First-principles data

| Formula | Symmetry | Theory | States at the Fermi level [per eV per atom] |
|---|---|---|---|
| Hf3GaC | Cmcm | DFT (r2SCAN) | 0.47 |
| WRh₅ | Cmmm | DFT (r2SCAN) | 0.71 |
| Ta₂BAs | P6₃/mmc | DFT (r2SCAN) | 0.20 |
| Pt₃Ag₇ | Amm2 | DFT (r2SCAN) | 0.29 |
| CoGa3 | Cmcm | DFT (r2SCAN) | 0.20 |
| La₂NiGaSi₂ | Imm2 | DFT (r2SCAN) | 0.49 |
| CaMg₂Al₉ | R-3m | DFT (r2SCAN) | 0.42 |
| Zr₁₀Si₇ | P-31m | DFT (r2SCAN) | 0.43 |
| MgAgAs | F-43m | DFT (r2SCAN) | 0.002 |
| Cs₂RbCdF₆ | Fm-3m | DFT (r2SCAN) | 0.56 |
| ScAuGaAl | Pmmm | DFT (r2SCAN) | 0.36 |
| Fe₂Ni₅ | C2/c | DFT (r2SCAN) | 0.88 |